r2SCAN run on Ni2RhSc4 in R-3m, neutral Sc vacancy (11-fold site), 28-atom cell finished: average nearest-neighbor outward relaxation at the defect site = -0.083 Å, maximum host-atom displacement Δr_max = 0.369 Å
HSE06 run on CaSr3O4 in Pm-3m, neutral Ca-on-Sr antisite defect, 32-atom cell finished: average nearest-neighbor outward relaxation at the defect site = -0.066 Å, maximum host-atom displacement Δr_max = 0.070 Å
r2SCAN run on CaRh3Ga2 in P6/mmm, neutral Rh vacancy, 36-atom cell finished: average nearest-neighbor outward relaxation at the defect site = -0.009 Å, maximum host-atom displacement Δr_max = 0.088 Å
r2SCAN run on Zn3SrSb3 in R-3, neutral Zn-on-Sb antisite defect, 28-atom cell finished: average nearest-neighbor outward relaxation at the defect site = 0.240 Å, maximum host-atom displacement Δr_max = 0.460 Å
r2SCAN run on Ti2WNbC4 in R-3m, neutral W vacancy, 32-atom cell finished: average nearest-neighbor outward relaxation at the defect site = 0.042 Å, maximum host-atom displacement Δr_max = 0.066 Å
r2SCAN run on AlPt5Mg4 in P4/mmm, neutral Mg-on-Al antisite defect, 40-atom cell finished: average nearest-neighbor outward relaxation at the defect site = 0.033 Å, maximum host-atom displacement Δr_max = 0.052 Å
r2SCAN run on Sn4AsTe2S in P2/m, neutral S-on-Te antisite defect (site 1 of 2), 32-atom cell finished: average nearest-neighbor outward relaxation at the defect site = -0.153 Å, maximum host-atom displacement Δr_max = 0.299 Å
r2SCAN run on AlCuPt2 in Pmmm, neutral Pt vacancy, 32-atom cell finished: average nearest-neighbor outward relaxation at the defect site = -0.051 Å, maximum host-atom displacement Δr_max = 0.115 Å